DFT results

When TiTaNbC3 (P3m1) is calculated with PBEsol, the density of states within about 0.4 eV of the Fermi level is 0.326 states/eV per atom.

When a neutral vacant Ba site in Ba₂O₆TiZr (Fm3̄m) (40-atom host supercell) is calculated with r2SCAN, the mean outward shift of the defect site's first shell of neighbours is 0.072 Å and the largest shift of a host atom is 0.075 Å.

When Rb2HfF6 (P-3m1) is calculated with vdW-DF-C09, the energy of formation is -3.8 eV per atom.

We ran LAK on a cubic Na₂S(111) slab (11.3-Å-thick slab) (remark: doubtful: it includes the strain energy of another functional's geometry) and found that its surface energy is 0.3 J/m².